Simulation summary

At the PBEsol level, LaYNb2O8 (#5) shows a calculated direct gap Eg,dir of 3.740 eV.